At the DFT (PBEsol) level, a 3-atom copper nucleus on the clean RuAl(110) surface (unreacted with the surface) (remark: the same calculation in r2SCAN+rVV10 missed its lab check) shows an energy of the heaped or upright form less the flat-lying form of 1.36 eV. According to HSE06 on r2SCAN geometries, an O atom (bonded to 1 In, 1 Ga and 1 Zn; 2.03 Å from the defect) at interstitial H (charge -1; as a hydroxyl; nearest metals Zn at 2.5 Å, In at 2.7 Å, Zn at 2.7 Å, In at 3.0 Å and Ga at 3.1 Å) in amorphous In-Ga-Zn oxide (In:Ga:Zn = 2:2:1) (remark: such values missed their lab check; a learned potential made the glass; metals trap two of the electrons, and in HSE06 such forms are almost never as stable as charge +1) has a quadrupole coupling C_Q of ¹⁷O of 4.52 MHz. According to RPBE//rev-vdW-DF2, PH₂(a) → PH(a) + H(a) on the Mo(110) facet (remark: not checked against measurements) has a reaction energy (each species adsorbed separately) of -1.04 eV. According to ωB97X-D3(BJ), the gas-phase protolysis Ru(C2H5)Cp(CO)2 + N2H4 → Ru(NH2NH)(C2H5)(CO)2 + CpH has a Ru-C distance (reacting bond in the first reactant) of 2.25 Å, a Ru-C Mayer bond order (reacting bond in the first reactant) of 1.82, a Hirshfeld charge on the Ru in the first reactant of 0.33 e, a H-N distance (reacting bond in the second reactant) of 1.02 Å and a H-N Mayer bond order (reacting bond in the second reactant) of 0.99. At the CCSD(T)//ωB97X-D3(BJ) level, the fragmentation of gaseous InF(NH₂) into InF and NH₂⁻ upon electron capture (remark: not checked against measurements) shows a thermochemical threshold energy at 0 K of 0.05 eV. At the DFT (PBEsol) level, a 3-atom W cluster on bare tetragonal W2N(001), of the β-Mo2N type (remark: the surface is metastable, as it has a lower form; the same calculation in r2SCAN+rVV10 missed its lab check; reactions weren't searched for, so a lower one may exist) shows an energy of a form that breaks surface bonds, relative to the lowest intact form of -2.77 eV. According to detailed balance with unit sticking on RPBE//rev-vdW-DF2, AlF adsorbed on Al-terminated γ-TiAl(110) (remark: the same calculation in rev-vdW-DF2 missed its lab check on binding energies) has a log10 of the desorption rate constant in s⁻¹ (200 °C) of -3.8, a log10 of the desorption rate constant in s⁻¹ (300 °C) of -0.5 and a log10 of the desorption rate constant in s⁻¹ (400 °C) of 1.8. At the B3LYP-D4/C-PCM level, the second transition state in the aqueous cleavage of the Si-O bond of Si(OSiH3)(OH)2-OSiH3 (a cluster model of SiO2) by HO2⁻ (keeping its O-O bond) (3 further explicit waters, etchant at 1 mol/L, associative path; at this point: Si-O breaks) shows a Si-O distance (bond to the leaving group) of 2.391 Å and a magnitude of the imaginary frequency of 171 cm-1. At the ωB97M-V//ωB97X-D3(BJ) level, gaseous Ni(C2H4)(CO)2 (name: dicarbonyl(ethylene)nickel) shows a change in the cation's energy on relaxing from the neutral's geometry of -0.48 eV and a change in the anion's energy on relaxing from the neutral's geometry of -0.11 eV. According to ωB97X-D3(BJ), gaseous NbF5(PH3)⁻ (doublet, anion of: pentafluoro(phosphine)niobium) has a largest F-Nb-P angle of 176 degrees. According to r2SCAN+rVV10//rev-vdW-DF2, cleavage of hydrogen from surface-bound CHOH, with COH and H both staying adsorbed, on Mo₅Si₃(110) terminated by silicon (remark: not checked against measurements) has a reaction energy (each species adsorbed separately) of -0.58 eV. According to RPBE + defect scattering theory, Al vacancy in Al3Zr (space group I4/mmm) (the 4d Al site, D023 structure) (remark: not checked against measurements) has a residual resistivity in the dilute limit (averaged over directions) of 16.0 μΩ cm per at.%. According to LAK on r2SCAN geometries, a metal with a share of the trapped electrons at interstitial H (charge -1; with two electrons trapped on metals) in amorphous In-Zn oxide (In:Zn = 1:1) (remark: such values missed their lab check, which had only other elements; a learned potential made the glass; most sites may ionize in a larger cell; some sites aren't minima in HSE06; most sites include a lasting rearrangement of the glass; most sites are probably less stable than at charge +1) has a size of the quadrupole coupling C_Q of ¹¹⁵In (mean over the 5 sites where it's bonded to 5 O) of 216 MHz. At the RPBE on rescaled PBEsol geometries level, a (335)-oriented surface of NTi (space group Fm-3m) (off-axis (111) (N termination), non-reconstructed, step termination of lowest PBEsol energy at midpoint μ, min. coordination 3 at N, nitrogen deficiency of 0.33 atoms/period after accounting for bulk and terraces) (remark: not checked against measurements) shows a work function of 5.53 eV. Experimentally, NTi (Fm-3m) has a work function of 4.7 eV. At the PBE0-D3(BJ)//ωB97X-D3(BJ) level, gaseous SO2I2 (name: diiododioxosulfur) (remark: not checked against measurements) shows a vertical ionization energy of 9.80 eV, an adiabatic ionization energy (the cation is in loosely held pieces) of 8.17 eV, a vertical electron affinity of 2.30 eV, an adiabatic electron affinity of 3.48 eV and an anion vertical detachment energy of 4.01 eV. According to r2SCAN+rVV10, antipolar o-Hf₀.₅Zr₀.₅O₂ (Pbca) with 6.25% of cation sites occupied by Y and 6.25% by Ta (cell and ions relaxed to zero stress, single Hf₁₄Zr₁₄Y₂Ta₂O₆₄ SQS cell) (remark: not checked against measurements) has an energy relative to the polar Pca21 phase of -16.9 meV per formula unit. At the r2SCAN+rVV10 level, the reaction Si-H* + Mo(C6H6)2 → Si-Mo(C6H6)(C6H6·H)* on silicon (100) surface, 2×1 dimer reconstruction, with one hydrogen atom on each dimer atom (in-plane cell area 1.18 nm²) (remark: this method missed its lab check on barriers; a lower path may exist; a structure isn't fully relaxed) shows a transition-state energy (relative to the separated reactants) of 1.57 eV. According to CCSD(T)//ωB97X-D3(BJ), the AuF₂ + F⁺ + 2e⁻ channel in the electron ionization of gas-phase AuF₃ (remark: not checked against measurements) has a thermochemical threshold energy at 0 K of 19.22 eV. According to DFT (PBEsol), perovskite-type CaTiO₃ ((001) film at +2% biaxial strain, space group Pmn21, pseudocubic axes a ≤ b) (remark: not checked against measurements; the cell is polar, so this may be a frozen ferroelectric's response) has an ionic polarization from formal charges of 20.4 μC/cm². At the LAK + Landauer transport level, the C interstitial at the 61.9° Σ17 (1 -5 5)/(-7 -1 1) asymmetric GB of CaF2-type CoSi₂ (site at rank 56 of 107 in descending stability according to a machine-learned interatomic potential, solute atoms per area 0.99 nm⁻²) (remark: the same calculation in r2SCAN missed its lab check on pure metals' clean boundaries; may depend on the cell's size; may not be converged) shows a specific resistance added to the clean boundary's of 0.1 fΩ m², a specific resistance of 3.19 fΩ m², a mean electron reflection probability (incident from the (1 -5 5) grain) of 71.8 %, a mean electron reflection probability (incident from the (-7 -1 1) grain) of 71.4 % and a Landauer conductance per area of 0.2244 ×10¹⁵ S/m². According to HSE06 on r2SCAN+rVV10 geometries, a 180° wall with an (100) wall plane in the polar o-phase (Pca2_1) of Hf₀.₇₅Zr₀.₂₅O₂ (with the tetragonal pattern kept and the polar layers shifted by half a cell, cations ordered with one Zr in each 12-atom cell) (remark: not checked against measurements) has a calculated band gap (of a single domain, on the supercell's k-mesh) of 5.82 eV, a calculated band gap (with the walls, on the supercell's k-mesh) of 5.79 eV, a valence band edge relative to a single domain's of 0.01 eV and a conduction band edge relative to a single domain's of -0.02 eV. At the ωB97M-V/C-PCM//B3LYP-D4 level, the aqueous cleavage of the In-O bond of In(OH)2(H2O)-OIn(OH)2(H2O) (a cluster model of In2O3) by HF with H3O⁺ (3 further explicit waters, etchant at 1 mol/L, its parts already together, a path on which the metal first binds the new group) (remark: this method missed its lab check; includes the metal's uptake of water; the metal may hold too few waters; forms with a further bridge, which can be much lower, were left out) shows a Gibbs energy of the reactant complex relative to the separated reactants (25 °C) of -154.3 kJ/mol, a Gibbs energy of the first transition state relative to the separated reactants (In-F forms, 25 °C) of -103.6 kJ/mol, a Gibbs energy of the intermediate relative to the separated reactants (with the bond whole and a new group other than water on the metal, 25 °C) of -148.8 kJ/mol, a Gibbs energy of the second transition state relative to the separated reactants (In-O breaks and H transfer, 25 °C) of -84.2 kJ/mol and a Gibbs energy of the product complex relative to the separated reactants (25 °C) of -93.2 kJ/mol. According to r2SCAN with semicore states, a Zn atom (bonded to 4 O at 1.89 to 2.10 Å) in InGaZnO₄ (amorphous, low density, 5.24 g/cm³) (no defects, quench #7) (remark: such values missed their lab check; a learned potential made the glass) has a quadrupole coupling C_Q of ⁶⁷Zn of 27.3 MHz. According to r2SCAN+rVV10, beta-Si₃N₄(0001) initially bearing 6.0 × 10¹⁴ F/cm² and 6.0 × 10¹⁴ NH/cm², with one N replaced by 3 F at each of 2.0 × 10¹⁴ sites/cm² (1.50 nm² slab cell) (remark: a rebuilt layer, which a real surface needn't reach) has a mean Bader charge before the modification (lifted surface Si bonded to 2 F of the added atoms) of 3.27 e, a mean Bader charge after the modification (lifted surface Si bonded to 2 F of the added atoms) of 3.34 e, a mean length of the intact back bonds to N before the modification (lifted surface Si bonded to 2 F of the added atoms) of 1.715 Å and a mean length of the intact back bonds to N after the modification (lifted surface Si bonded to 2 F of the added atoms) of 1.703 Å. According to r2SCAN+rVV10, wurtzite Al0.75Sc0.25N with La on 16.7% of the cation sites ((0001) film at -2% biaxial strain, one quasi-random Al28Sc12La8N48 cell) has a volume per cation site of 25.00 Å³, a c/a ratio of 1.612, a mean internal parameter u of 0.3838 and a mean in-plane stress (positive if tensile) of -4.8 GPa. At the DFT (r2SCAN) level, Al at the coincidence boundary between Cu (111) and hexagonal wurtzite AlN (000-1) terminated by N (most stable interstitial site, 0.72 nm² per solute atom, 13:9 coincidence of surface unit cells, 13.9° in-plane rotation, strain in AlN of -2.2% and -2.2%) (remark: not checked against measurements; an idealized interface, with no sites tried inside the AlN) shows a segregation energy from a substitutional site in bulk Cu (negative if bound) of -0.32 eV. According to B2GP-PLYP-D3(BJ)//ωB97X-D3(BJ), the gas-phase ion-pair formation e⁻ + 4-FC6H4NH2 → C6H4F⁺ (SMILES Fc1cc[c]cc1) + NH2⁻ + e⁻ (parent molecule: 4-fluoroaniline) (remark: not checked against measurements) has a thermochemical threshold energy at 0 K of 12.28 eV. At the HSE06 ΔSCF on r2SCAN+rVV10 geometries level, a surface Al atom (bonded to 3 N, and to Cl of the adsorbate; level with the adsorbate-free surface's top heavy atom; Al-N 1.85 to 1.91 Å, Al-adsorbate Cl 2.34 Å; one of 2 alike) beside reacted AlCl3 (split into AlCl2 (on Al and N) and Cl (on Al)) on bare, unpassivated (10-10) AlN (adsorption density 1.08 nm⁻²) (remark: its lab check passed, but had no case like this; its calibration, in a metal, may not carry over; other products may be lower) shows a core-level Al 2p3/2 binding energy (from the vacuum level of the adsorbate-free surface, calibrated to one measured line) of 78.68 eV. According to DFT (r2SCAN), HfO₂ in the tetragonal P42/nmc phase with 6.25% silicon substitution on the cation sublattice (epitaxially strained to the (111) plane of the polar phase at -2% biaxial strain, in its own lowest-energy orientation, single Hf₃₀Si₂O₆₄ SQS) (remark: not checked against measurements; the tetragonal cell is distorted, and is tetragonal only on average) has a shortest edge of the pseudocubic cell of 5.045 Å, a middle edge of the pseudocubic cell of 5.100 Å and a longest edge of the pseudocubic cell of 5.240 Å. At the DFT (r2SCAN) level, interstitial boron (Bᵢ) in Al (space group Fm-3m) (energetically favored site, boron surrounded by 6 Al, supplied by B₂H₆ decomposition giving off H₂) (remark: this method missed its lab check on heats of solution) shows a solution energy (without zero-point energy) of 1.66 eV and a solution energy (with zero-point energy) of 1.32 eV. According to ωB97M-V/SMD//B3LYP-D4, Si–Si bond scission by OH⁻ in water for the silicon model cluster Si(OH)₂F–SiH₃ (3 additional explicit H₂O, etchant at 1 mol L⁻¹, associative reaction path) (remark: this method missed its lab check) has a Gibbs energy barrier at 25 °C (largest rise from the reactants or any minimum reached first) of 47.0 kJ/mol, a log10 of the Eyring rate per bond in s⁻¹ (25 °C, 1 mol/L of etchant) of 4.6 and a log10 of the second-order Eyring rate constant per bond in L mol⁻¹ s⁻¹ (25 °C, dilute limit) of 8.6. At the vdW-DF2 level, chlorine adatom on a clean ruthenium (10-10) surface (1.09/nm² coverage) (remark: the same calculation in r2SCAN+rVV10 missed its lab check) shows an adsorption energy (negative if bound) of -3.49 eV and an adsorption energy (against half a free Cl2 molecule) of -2.36 eV.